Computed values

According to DD-PBE0 on HSE06 geometries, a N substitutional complexed with a C substitutional (N(Si)–C(Si)) in silicon (charge 0, spin 1/2, about C3v symmetry, nucleus: Si with 1 C at 1.90 Å and 3 Si at 2.38 to 2.41 Å, 1.9 Å from the atom with the most spin, mean of 3 alike) (remark: sensitive to the k-mesh) has a Voronoi spin population of the atom of 0.010 electrons. At the HSE level, a Si-site vacancy complexed with an O-for-C substitution (V(Si)–O(C)) in 3C-silicon carbide (3C polytype, charge -1, spin 1/2, about Cs symmetry, nucleus: Si with 4 C at 1.83 to 1.91 Å, 1.83 Å from the atom with the most spin, mean of 2 alike) shows a Voronoi spin population of the atom of 0.010 electrons, an atomic s spin population ρs (PAW sphere) of -0.003 electrons, a spin-up minus spin-down p occupation in the atom's PAW sphere of -0.007 electrons and a Nd↑ − Nd↓ in the atom's PAW sphere of 0.011 electrons.